Within r2SCAN meta-GGA, O$_{Se}$ in 2H-TaSe$_2$ (1-in-16 replacement) (remark: doubtful: it includes the strain energy of another functional's geometry) is found to have an energy of substitution of -2.20 eV. A (10$\bar{1}$1) slab of CoCu (space group R$\bar{3}$m) (6.4 Å thick layer) was studied in r2SCAN meta-GGA, where its calculated band-gap energy equals 0.00 eV.